1. Sc2Pd2In (space group P4/mbm): r2SCAN interband part of Im ε(ω) at a photon energy of 0.5 eV 107, interband part of Im ε(ω) at a photon energy of 0.75 eV 56, interband part of Im ε(ω) at a photon energy of 1 eV 36, interband part of Im ε(ω) at a photon energy of 1.25 eV 29, interband part of Im ε(ω) at a photon energy of 1.5 eV 24, interband part of Im ε(ω) at a photon energy of 2 eV 15
2. Ho2CuGe6 (space group Amm2): r2SCAN Ge 4p electron count per atom (filled states) 2.7, E_F-referenced center of mass of the occupied Ge 4p partial DOS -3.62 eV